Computed values

aqueous conversion of [RuF6(H2O)] (pentagonal bipyramidal, triplet) to [RuF6] (octahedral, triplet), balanced with H2O(l) by PBE0-D3(BJ)/SMD//B3LYP-D4 with no outer waters (remark: not checked against measurements) => standard Gibbs energy change at 25 °C 5.2 kJ/mol
reaction Ru(dmbd)(CO)3* → Ru(CO)3* + dmbd* on Ru(0001) precovered with 10.1 H per nm², 1.59 nm² cell, dmbd: 2,3-dimethylbutadiene by r2SCAN+rVV10//rev-vdW-DF2 (remark: the same calculation in rev-vdW-DF2 missed its lab check on clean surfaces' barriers; the search may have missed a lower arrangement of the layer; a lower path may have been missed; only an estimate, as no saddle converged) => activation barrier from the adsorbed reactant 1.03 eV, energy of the transition state relative to the gas-phase reactant -2.62 eV
vaporization of 1/4 Ta4F20(s) as TaF5(g), crystalline molecular solid, C2/m symmetry, primitive-cell Z = 1 by PBE0-D4//rev-vdW-DF2 (remark: the same calculation in rev-vdW-DF2 missed its lab check on differences between like compounds) => static sublimation energy (no vibrations) 89.5 kJ/mol, sublimation enthalpy at 298 K 84.8 kJ/mol
GaInO4Zn (R3m, no. 160), F(O) center, site 3a, first shell 1 × Ga and 3 × Zn at 1.98 Å on average, μ_i = μ_i(elemental) by r2SCAN with HSE06 band edges (remark: not checked against measurements) => formation energy with Fermi level in mid gap -2.03 eV, most stable charge with Fermi level in mid gap 1 e
Y-substituted wurtzite Al0.75Sc0.25N (8.33% cation-site substitution), (0001) thin film, 0% epitaxial strain, one Al32Sc12Y4N48 SQS supercell, lowest unconstrained path found for ferroelectric switching of 48 f.u. by DFT (LDA) (remark: not checked against measurements) => switching barrier 64.8 meV per formula unit
gas-phase dissociative ionization e⁻ + CH2=C=O → CH2C⁺ + O + 2 e⁻, parent molecule: ketene by r2SCAN-D4//ωB97X-D3(BJ) => thermochemical threshold energy at 0 K 18.72 eV
dissociation of Al(Me-amd)(C2H5)* into Al(Me-amd)* and C2H5* on Al/Rh-terminated RhAl(110), Me-amd: N,N'-dimethylacetamidinate by rev-vdW-DF2 (remark: this method missed its lab check) => activation barrier from the adsorbed reactant 0.68 eV
4H-SiC(0001), with one OH on each top Si atom, MoF6 adsorbed, 0.98 nm² cell by transition-state theory on r2SCAN+rVV10 (remark: not checked against measurements; an electron probably moves on adsorption; on the hexagonally stacked one of this polytype's two terraces) => Arrhenius activation energy of molecular desorption (250 °C) 0.24 eV, log10 of the prefactor of molecular desorption in s⁻¹ (250 °C) 14.8, log10 of the rate constant of molecular desorption in s⁻¹ (150 °C) 11.9, log10 of the rate constant of molecular desorption in s⁻¹ (250 °C) 12.5, log10 of the rate constant of molecular desorption in s⁻¹ (350 °C) 12.8, log10 of the rate constant of molecular desorption in s⁻¹ (450 °C) 13.0
Co (P63/mmc), randomly placed P atoms on Co sites, 3.1 per 100 lattice sites, begun with parallel moments, atoms at rest, averaged over directions by PBEsol + Kubo-Greenwood (remark: not checked against measurements) => residual resistivity of one spin channel alone (spin parallel to the starting moments) 40 μΩ cm, residual resistivity of one spin channel alone (spin antiparallel to the starting moments) 73 μΩ cm
one Kr atom on free-standing monolayer h-BN with a six-atom hole (one ring) whose 6 rim atoms each carry one H by r2SCAN+rVV10 => zero-point correction to the energy relative to the free gas (at the transition state for passing through) 0.018 eV
Mo(110) with 3.6 I/nm² on the terrace, etch step *MoI3 + *I → MoI4(g) (the Mo is an adatom, and takes I from the terrace), 1.12 nm² supercell by RPBE//r2SCAN+rVV10 (remark: not checked against measurements) => reaction energy (to the adsorbed products, before desorption) -0.08 eV
anatase-phase TiO2 with 1 Ca substituted for Ti and 2 H inserted interstitially in a cell of 16 formula units, most stable of the configurations tested, unstressed C2 structure, axes as in ideal anatase with a ≤ b, single-domain constant-strain values at 0 K by DFT (LDA) (remark: the same calculation in r2SCAN+rVV10 missed its lab check) => mean static permittivity 37.2, static permittivity along a 43.5, static permittivity along b 43.5, static permittivity along c 24.7
wurtzite AlN with compensating vacancies on 2.08% of the cation sites and compensating vacancies on 2.08% of the N sites, stress-free, Al47N47 cell by DFT-HSE06 => longitudinal sound speed along c at open circuit 10.73 km/s
formation of Al(CH3CH(CH2)CH3)* and I* from Al(CH3CH(CH2)CH3)I* on the Al3Sc(111) surface terminated by aluminum and scandium by optB88-vdW//rev-vdW-DF2 (remark: the same calculation in rev-vdW-DF2 missed its lab check) => activation barrier from the adsorbed reactant 0.06 eV
c-BN, F(i) center, net charge -1 e by DFT-r2SCAN => on-site force constant of F (in any direction) 30.5 eV/Å²
m-ZrO2(-111) hydroxylated with 4.5 bridging OH nm⁻², reaction Zr(NMe2)4 → Zr(NMe2)3* + NMe2* (Zr(NMe2)4 = tetrakis(dimethylamido)zirconium) at a full inhibitor layer of acetic acid (bound by AcOH + OH* → C2H3O2* + H2O; 4.5 per nm²), less one molecule per cell,, surface cell area 1.33 nm² by rev-vdW-DF2//r2SCAN+rVV10 (remark: not checked against measurements; in the adsorbed product the ligand only bridges to the surface) => reaction energy (from the separated reactants to the adsorbed products) 0.24 eV